orthorhombic Na2CuCoSe2 (space group Pmma), double counting: fixed, bands: r2scan, kelvin: 600 / r2SCAN+DMFT at 600 K with no U on the anions and a fixed double counting, paramagnetic / paramagnet's largest lasting local moment along one axis by DMFT: 1.81 μB / largest instantaneous local moment along one axis by DMFT: 1.91 μB
CaTiO2 (space group R-3m), u: 6.5, double counting: following, bands: r2scan, kelvin: 600 / r2SCAN+DMFT at 600 K with U = 6.5 eV, paramagnetic / paramagnet's largest lasting local moment along one axis by DMFT: 1.87 μB / largest instantaneous local moment along one axis by DMFT: 2.01 μB
monoclinic Ni2TaO4 (space group P2/m), double counting: fixed, bands: r2scan, kelvin: 600 / r2SCAN+DMFT at 600 K with a fixed double counting, paramagnetic / paramagnet's largest lasting local moment along one axis by DMFT: 1.80 μB / largest instantaneous local moment along one axis by DMFT: 1.85 μB
tetragonal Cu2Mn4WTe8 (space group P-42m), double counting: following, kelvin: 600 / r2SCAN+DMFT at 600 K, paramagnetic / paramagnet's largest lasting local moment along one axis by DMFT: 4.66 μB
rhombohedral NiTaN2 (space group R-3m), double counting: following, bands: r2scan, kelvin: 600 / r2SCAN+DMFT at 600 K, paramagnetic / paramagnet's largest lasting local moment along one axis by DMFT: 1.00 μB / largest instantaneous local moment along one axis by DMFT: 1.15 μB
orthorhombic CuSi2O5 (space group Pmma), double counting: following, bands: r2scan, kelvin: 600 / r2SCAN+DMFT at 600 K, paramagnetic / paramagnet's largest lasting local moment along one axis by DMFT: 0.88 μB / largest instantaneous local moment along one axis by DMFT: 0.94 μB
rhombohedral Ba3IrO6 (space group R-3), double counting: following, kelvin: 600 / r2SCAN+DMFT at 600 K, paramagnetic / paramagnet's largest lasting local moment along one axis by DMFT: 1.98 μB
CuO2 (space group Pbca), double counting: following, bands: pbesol, kelvin: 600 / PBEsol+DMFT at 600 K, paramagnetic / paramagnet's largest lasting local moment along one axis by DMFT: 0.88 μB / largest instantaneous local moment along one axis by DMFT: 0.95 μB
LiYVO4 (space group P-421m), double counting: following, kelvin: 600 / r2SCAN+DMFT at 600 K, paramagnetic / paramagnet's largest lasting local moment along one axis by DMFT: 0.97 μB / largest instantaneous local moment along one axis by DMFT: 1.53 μB
pyrochlore Lu2V2O7, double counting: following, bands: r2scan, kelvin: 600 / r2SCAN+DMFT at 600 K, paramagnetic / paramagnet's largest lasting local moment along one axis by DMFT: 0.98 μB / largest instantaneous local moment along one axis by DMFT: 1.51 μB
tetragonal Nb2Fe (space group I4/mmm), double counting: fixed, bands: r2scan, kelvin: 600 / r2SCAN+DMFT at 600 K with a fixed double counting, paramagnetic / paramagnet's largest lasting local moment along one axis by DMFT: 0.70 μB / largest instantaneous local moment along one axis by DMFT: 1.86 μB
NiV2O4 (space group Imma), double counting: fixed, bands: pbesol, kelvin: 600 / PBEsol+DMFT at 600 K with a fixed double counting, paramagnetic / paramagnet's largest lasting local moment along one axis by DMFT: 1.91 μB / largest instantaneous local moment along one axis by DMFT: 2.18 μB
rhombohedral NiSi(BO3)2 (space group R-3), double counting: following, bands: pbesol, kelvin: 600 / PBEsol+DMFT at 600 K, paramagnetic / paramagnet's largest lasting local moment along one axis by DMFT: 1.90 μB / largest instantaneous local moment along one axis by DMFT: 1.92 μB
triclinic Na2NiScO4 (space group P-1), double counting: following, bands: r2scan, kelvin: 600 / r2SCAN+DMFT at 600 K, paramagnetic / paramagnet's largest lasting local moment along one axis by DMFT: 1.00 μB / largest instantaneous local moment along one axis by DMFT: 1.33 μB
cubic MnP2O7 (space group Pa-3), double counting: following, bands: pbesol, kelvin: 600 / PBEsol+DMFT at 600 K, paramagnetic / paramagnet's largest lasting local moment along one axis by DMFT: 2.93 μB / largest instantaneous local moment along one axis by DMFT: 3.12 μB
tetragonal spinel CoV2O4, double counting: fixed, kelvin: 600 / PBEsol+DMFT at 600 K with a fixed double counting, paramagnetic / paramagnet's largest lasting local moment along one axis by DMFT: 2.80 μB / largest instantaneous local moment along one axis by DMFT: 2.81 μB
NiAs-type vanadium monotelluride (space group P63/mmc), double counting: following, kelvin: 600 / r2SCAN+DMFT at 600 K, paramagnetic / paramagnet's largest lasting local moment along one axis by DMFT: 2.90 μB
monoclinic cupric oxide (space group C2/c), double counting: following, bands: r2scan, kelvin: 600 / r2SCAN+DMFT at 600 K, paramagnetic / paramagnet's largest lasting local moment along one axis by DMFT: 0.82 μB
monoclinic LaNiO2 (space group C2/m), double counting: following, bands: r2scan, kelvin: 600 / r2SCAN+DMFT at 600 K, paramagnetic / paramagnet's largest lasting local moment along one axis by DMFT: 1.03 μB / largest instantaneous local moment along one axis by DMFT: 1.17 μB
tetragonal NaMg6NiO8 (space group I4/mmm), double counting: following, bands: r2scan, kelvin: 600 / r2SCAN+DMFT at 600 K, paramagnetic / paramagnet's largest lasting local moment along one axis by DMFT: 0.95 μB / largest instantaneous local moment along one axis by DMFT: 1.30 μB
Ni2O3 (space group Fdd2), double counting: following, bands: r2scan, kelvin: 600 / r2SCAN+DMFT at 600 K, paramagnetic / paramagnet's largest lasting local moment along one axis by DMFT: 0.94 μB / largest instantaneous local moment along one axis by DMFT: 1.35 μB
monoclinic La2AgO4 (space group P21/c), double counting: following, bands: r2scan, kelvin: 600 / r2SCAN+DMFT at 600 K, paramagnetic / paramagnet's largest lasting local moment along one axis by DMFT: 0.42 μB / largest instantaneous local moment along one axis by DMFT: 0.69 μB
O'3-sodium nickel oxide, double counting: following, bands: r2scan, kelvin: 600 / r2SCAN+DMFT at 600 K, paramagnetic / paramagnet's largest lasting local moment along one axis by DMFT: 1.00 μB / largest instantaneous local moment along one axis by DMFT: 1.30 μB
CaPbCu2F8 (space group P4/mcc), double counting: following, bands: r2scan, kelvin: 600 / r2SCAN+DMFT at 600 K, paramagnetic / paramagnet's largest lasting local moment along one axis by DMFT: 0.94 μB / largest instantaneous local moment along one axis by DMFT: 0.97 μB
rhombohedral BiNi2ScO6 (space group R3), double counting: following, bands: r2scan, kelvin: 600 / r2SCAN+DMFT at 600 K, paramagnetic / paramagnet's largest lasting local moment along one axis by DMFT: 1.86 μB / largest instantaneous local moment along one axis by DMFT: 1.90 μB
rhombohedral NaVSe2 (space group R-3m), double counting: following, bands: r2scan, kelvin: 600 / r2SCAN+DMFT at 600 K, paramagnetic / paramagnet's largest lasting local moment along one axis by DMFT: 2.06 μB / largest instantaneous local moment along one axis by DMFT: 2.34 μB